Computed values

GeZn3O4 (P4/mmm) by MACE-MPA-0 (machine-learned potential) → lowest Γ-point phonon frequency excluding acoustic modes (imaginary reported as negative) -219.7 cm-1
Hf3 Se8 Zr1, ultrathin sheet by PBE → electron affinity 5.02 eV